Cu3Mo2O9 (P-1) by DFT-r2SCAN => theoretical density 4.65 g/cc, energy above the lowest-energy combination of other phases 2 meV/atom, E_coh 4.99 eV/atom
Li3Mg5PbBi3 (R3m) by DFT-r2SCAN => net spin moment 0.00 Bohr magnetons per atom
wurtzite gallium(III) nitride (P6_3mc) by DFT-HSE06 => calculated energy band gap 3.25 eV [expt.: band gap 3.39 eV (wurtzite, 298 K)]
InAsTe3 (P2_1/m) by r²SCANh => calculated smallest direct gap 0.56 eV, theoretical density 6.12 g/cc, energy above the lowest-energy combination of other phases 51 meV/atom